| compound | symmetry | system | functional | remark | result |
|---|---|---|---|---|---|
| PtPdAgGa | P4mm | Pb substituting for Ga, 1 in 8 | r²SCAN | - | mean density of states in a window of roughly ±0.4 eV centred on EF 0.270 states/eV per atom |
| NaSrLaF₆ | #143 | - | BEEF-vdW | doubtful: it includes the strain energy of another functional's geometry | E_f -3.93 eV per atom |
| RbAlS2 | Ama2 | - | DFT-LDA | doubtful: it includes the strain energy of another functional's geometry | E_f -1.36 eV per atom |
| CaFePN | #129 | - | MACE-MPA-0 (machine-learned potential) | - | B0 151 GPa |
| Zr3TiFe2As3 | Amm2 | - | GGA-PBEsol | - | mean density of states in a window of roughly ±0.4 eV centred on EF 0.785 states/eV per atom; electron spin polarization in an energy window around EF -26.88 %; G_Hill 79.83 GPa; E_Hill 205.4 GPa; maximum phonon frequency at Γ (simulation cell) 328.2 cm-1; maximum local spin moment 1.422 μ_B |
| AgAlSSe | I212121 | Mg substituting for Al, 1 in 8 | GGA-PBEsol | - | substitution energy E_sub 0.60 eV |
| Mg₆ZnIn₂ | #189 | - | GGA-PBEsol | - | atomic volume 21.3 Å^3/atom |
| (101̄1) Sr₄S₃ surface | #166 | 3.6 Å film | r2SCAN+SOC | doubtful: it includes the strain energy of another functional's geometry | surface energy per unit area 0.67 J/m² |
| Ni₉Al₂Ge | #123 | neutral Ge vacancy (V_Ge), 48-atom cell, from the pure elements | PET-OMat-S (machine-learned potential) | - | formation energy 3.14 eV |
| (112̄0) Pt₃Ni₄ surface | #160 | 6.6 Å film | WC | doubtful: it includes the strain energy of another functional's geometry | surface energy per unit area 2.63 J/m² |
| TiV₃C₂P₂ | #156 | - | PET-MAD-S 1.6 (machine-learned potential) | - | lowest q = 0 optical phonon frequency ν_opt (minus sign if imaginary) 164.4 cm-1 |
| A15 Mo₃Al | #223 | Fe-on-Mo substitution (Fe_Mo), 16.7% Fe | AM05 | - | mean density of states in a window of roughly ±0.4 eV centred on EF 0.648 states/eV per atom |
| Bi₂Sb₄Se₄Te₅ | #1 | neutral Se antisite on the Sb site (Se_Sb) (site 2 of 4), 30-atom cell | N12 | - | calculated widest DOS gap near the Fermi level EF 0.335 eV; calculated HOMO-LUMO energy gap ΔEHL 0.000 eV |
| CsLiI₂ | #129 | neutral I vacancy (V_I) (6-fold site), 64-atom cell | DSH | - | calculated widest DOS gap near the Fermi level EF 3.501 eV; calculated HOMO-LUMO energy gap ΔEHL 2.075 eV; net magnetic moment of the simulation cell (spin only) 1 μ_B; maximum local spin moment 0.025 μ_B |
| HfGe₂ | #63 | - | WC | - | mean density of states in a window of roughly ±0.2 eV centred on EF 0.294 states/eV per atom |
| (001) LaAs₂ surface | #14 | 5.1 Å film | HISS+SOC | - | CBM depth below vacuum 3.05 eV |
| Sr₂Pt₄PdGa₃ | #115 | neutral Pt vacancy (V_Pt) (site 1 of 3), 30-atom cell, from the pure elements | GGA-PBEsol | - | formation energy 1.92 eV |
| Pt₂PdNi₅ | #160 | - | AM05 | - | mean density of states in a window of roughly ±0.4 eV centred on EF 1.496 states/eV per atom; electron spin polarization in an energy window around EF -58.86 %; maximum local spin moment 0.748 μ_B |
| Au₈In₂SnPbSb₄ | #65 | - | r²SCAN | - | mean density of states in a window of roughly ±0.4 eV centred on EF 0.415 states/eV per atom; alloy formation enthalpy from the I4/mmm parent compounds Au₄InSnSb₂ and Au₄InPbSb₂ -1.837 meV/atom |
| Cu2GeTe3 | Imm2 | Cd substituting for Cu, 25% Cd | r2SCAN-L | - | mean density of states in a window of roughly ±0.4 eV centred on EF 0.209 states/eV per atom |
| B20 NiSi | - | - | MS-PBEl | - | mean density of states in a window of roughly ±0.4 eV centred on EF 0.343 states/eV per atom |
| Ta₃Cu₂ | #139 | - | r2SCAN+D3(BJ)+SOC | - | mean density of states in a window of roughly ±0.4 eV centred on EF 0.544 states/eV per atom |
| hR24-WB₃ | - | - | TPSS | - | mean density of states in a window of roughly ±0.4 eV centred on EF 0.104 states/eV per atom |
| Ba4SrMg3Si4 | Pm | - | r²SCAN | - | ρ 3.782 g cm⁻³; average nearest-neighbor distance 3.059 Å; lattice parameter a 8.294 Å; b lattice parameter 4.838 Å; cell parameter along the c axis 8.997 Å; conventional unit cell angle β 91.28 ° |